First-principles data

r²SCAN+rVV10 run on amorphous MgSiO3, one Kr atom, at one cell's lowest site, centred 2.23 Å from the nearest atom of the undisturbed glass, closest contact Kr to O 2.92 Å (remark: not checked against measurements; a learned potential made the glass; bonds of the glass change) finished: solution energy (relative to the free gas, negative if bound) = 0.34 eV, zero-point energy (ZPE) contribution to the energy of solution = 0.02 eV
RPBE on r²SCAN geometries run on rhodium silicide [Pnma], vanadium atom occupying a Rh lattice site (remark: not checked against measurements) finished: heat of solution of vanadium (references: bulk V and bulk Rh) = 1.42 eV
DD-PBE0 on r²SCAN geometries run on interstitial Sn in organosilicate glass (SiCOH), CH3/Si = 1/3, total charge +1, EF halfway between the band edges, sample mean over cells with the metal at each cell's lowest-energy site (remark: not checked against measurements; the glass is a bond-switching model) finished: incorporation energy relative to an isolated Sn atom = -0.93 eV
PBEsol on rescaled r²SCAN geometries run on WSi2 [I4/mmm], interstitial C, most stable site, C taken from diamond (remark: not checked against measurements) finished: E_sol (no ZPE) = 4.47 eV
PBEsol on r²SCAN geometries run on tantalum nitride [P-6m2], Pt atom occupying a Ta lattice site (remark: not checked against measurements) finished: heat of solution of platinum (references: bulk Pt and bulk Ta) = 4.65 eV
r²SCAN run on ruthenium dioxide [P42/mnm], F trapped at a vacancy of Ru, V_Ru-trapped F, 2 Ru/2 O coordination, host O relaxed away from lattice sites, V_Ru formation counted, referenced to F2(g) and pure Ru (remark: not checked against measurements; run without spin, though r2SCAN would give the crystal moments) finished: E_sol (no ZPE) = 3.39 eV, zero-point-corrected energy of solution ΔE_sol = 3.42 eV
RPBE on r²SCAN geometries run on NbC [Fm-3m], Ag on C's site (remark: not checked against measurements; the ideal crystal is unstable in this method) finished: Ag impurity formation energy, referenced to bulk Ag and diamond = 4.72 eV
r²SCAN on r²SCAN+rVV10 geometries run on amorphous MgAl2O4, one He atom, at one cell's lowest site, centred 2.5 Å from the nearest atom of the undisturbed glass, closest contact He to Mg 2.51 Å (remark: not checked against measurements; a learned potential made the glass) finished: solution energy (relative to the free gas, negative if bound) = 0.11 eV
RPBE on r²SCAN geometries run on niobium disilicide [P6222], Os atom occupying a Si lattice site (remark: not checked against measurements) finished: heat of solution of osmium (references: bulk Os and bulk Si) = 2.17 eV
r²SCAN+rVV10 on rescaled r²SCAN geometries run on trinickel silicide [Pm-3m], S trapped at a vacancy of Ni, S with 11 Ni and 1 Si neighbors, one Si leaving its site to form the antisite Si_Ni, incl. vacancy formation, μ_S from S2(g), μ_Ni from pure Ni (remark: not checked against measurements) finished: E_sol (no ZPE) = 1.45 eV, heat of solution with the ZPE correction calculated in r2SCAN = 1.46 eV
optB86b-vdW on r²SCAN geometries run on ruthenium monosilicide [Pm-3m], Co atom occupying a Si lattice site, Δμi ≤ 0 and vacancy E_f ≥ 0 as the only bounds on the rich limits, no limits from other compounds (remark: not checked against measurements; a structure wasn't relaxed in its final electronic state; may not be converged with the cell's size) finished: heat of solution of bulk cobalt at the Ru-rich limit = 0.60 eV, heat of solution of bulk cobalt at the Si-rich limit = 1.20 eV
PBEsol on r²SCAN geometries run on Ti2AlC [P63/mmc], Y atom occupying an Al lattice site (remark: not checked against measurements) finished: heat of solution of yttrium (references: bulk Y and bulk Al) = 1.42 eV